Simulation summary

According to r2SCAN, EuGa2Si2O8 [P-3, no. 147] (remark: may be too low, without LO-TO splitting) has a maximum phonon frequency of 1186 cm^-1.
At the r2SCAN+rVV10 level, BiSbTe3 [R3m] shows a maximum phonon frequency of 168 cm^-1, a zone-center wavenumber ν_LO of the highest longitudinal mode of 166 cm^-1, a phonon band centre of 84 cm^-1, a Debye temperature from the mean phonon frequency of 162 K, a largest phonon DOS gap of 0 cm^-1 and a phonon zero-point energy E_ZP of 15.7 meV per atom.